- monoclinic K2SnBr4 (C2/m, no. 12): TPSS (remark: doubtful: it includes the strain energy of another functional's geometry) formation energy -1.43 eV atom⁻¹
- tetragonal Pt2MgGa (P4/mmm, no. 123): TM formation energy -0.71 eV atom⁻¹
- hexagonal yttria (P6_3/mmc, no. 194): DFT (LDA) formation energy -3.81 eV atom⁻¹ [measured: Y2O3 (Ia-3): formation enthalpy -1905.3 kJ/mol (298 K)]
- Cd4HgSeTe4 (Imm2): DFT (r2SCAN) formation energy -0.51 eV atom⁻¹
- Y2HfO3 (I4/mmm): rev-vdW-DF2 formation energy -2.77 eV atom⁻¹
- monoclinic CuScW2O8 (C2/c, no. 15): rMS-RPBEl (remark: doubtful: it includes the strain energy of another functional's geometry) formation energy -1.98 eV atom⁻¹
- orthorhombic CuAgGa4As2Te4 (C222, no. 21): DFT-PBEsol formation energy -0.23 eV atom⁻¹
- orthorhombic zinc metaborate (Cccm, no. 66): DFT (r2SCAN) formation energy -2.09 eV atom⁻¹
- monoclinic potassium diiodoaurate (C2/m, no. 12): DFT (r2SCAN) formation energy -0.97 eV atom⁻¹
- In2Ga2Te3Se3 (Cm): HSE06+D3(BJ) formation energy -0.48 eV atom⁻¹
- monoclinic Cs2Al2Sb2S (C2/m, no. 12): DFT-PBEsol formation energy -0.66 eV atom⁻¹
- Ta3MnS8 (R-3m): rVV10 formation energy -1.01 eV atom⁻¹